Computed values

beta′-AgZn in Pm-3m; r2SCAN with the RPA's correction; average E_f of a set of vacancies after RPA correction: 0.65 eV